compound	case	theory	remark	quadrupole coupling C_Q of ¹⁷O [MHz]
amorphous gallium zinc oxide with an atomic Ga:Zn ratio of 2:1	O atom (bonded to 1 Ga and 3 Zn; 3.66 Å from the defect) at interstitial H (charge -1; as H on metal; nearest metals Ga at 1.6 Å, Ga at 2.7 Å, Zn at 2.8 Å, Zn at 3.0 Å and Ga at 3.0 Å)	HSE06 on r2SCAN geometries	such values missed their lab check; a learned potential made the glass; usually not the lowest form at this charge; includes a lasting rearrangement of the glass	-2.31